Task: estimate the HSE06 on r2SCAN geometries result for an In atom (bonded to 5 O; 2.62 Å from the defect) at an O vacancy holding two H (charge 0; as two H on metals; the missing O was bonded to 2 Ga and 1 Zn; nearest metals Ga at 1.9 Å, Zn at 2.1 Å, Ga at 2.2 Å, In at 3.4 Å and Ga at 3.7 Å) in low-density amorphous InGaZnO4 (5.24 g/cm³) (remark: such values missed their lab check, which had only other elements; a learned potential made the glass).
Answer: ¹¹⁵In nuclear quadrupole coupling constant (C_Q) -215 MHz

Task: estimate the r2SCAN meta-GGA result for nickel replacing ruthenium at a Σ5 (310)[001] symmetrical tilt boundary in CsCl-structured RuAl (1.18 solute atoms/nm²) (remark: not checked against measurements; the solute's site lies off the boundary plane).
Answer: segregation energy from the same sort of site in bulk RuAl (negative if bound) at the most stable site 0.22 eV